Computed values

compound & symmetry & system & theory & γ$_{surf}$ [J/m^2] \\
\hline
N$_4$O$_4$Si$_5$(010) & Pmn2$_1$ & - & r2SCAN & 2.33 \\
MgWOsZn intermetallic & F$\bar{4}$3m & (111) surface & r2SCAN & 1.99 \\
gallium technetium nitride (Ga$_3$TcN$_4$) & Pmn2$_1$ & (100) surface & r2SCAN & 1.13 \\
calcium tungsten oxide (Ca$_9$W$_2$O$_9$) & P4/nmm & (001) surface & r2SCAN & 0.78 \\